Simulation summary

formula & system & theory & remark & result \\
\hline
a-InGaZnO (In:Ga:Zn = 2:1:3) & O atom (neighbours Zn at 2.01 Å (which has 4 O), Zn at 2.04 Å (5 O), In at 2.12 Å (5 O), In at 2.15 Å (5 O); 2.12 Å from the defect) at an O vacancy (charge +2; the missing O was bonded to 1 In, 1 Ga and 2 Zn; nearest metals Zn at 1.8 Å, In at 2.1 Å, Zn at 2.5 Å, Ga at 2.7 Å and Zn at 3.1 Å), spectrum broadened by 1 eV, photon energies calibrated using the experimental ZnO peak & r2SCAN with half a core hole & such values missed their lab check; a learned potential made the glass; includes a lasting rearrangement of the glass & peak energy of the O K-edge absorption (5th of 5 peaks) 545.4 eV \\
gaseous SnH(SiH3) & name: hydrido(silyl)tin & binary-encounter-Bethe (BEB) theory on G0W0 levels//ωB97X-D3(BJ) & not checked against measurements & electron energy at the peak of the ionization cross section 50 eV \\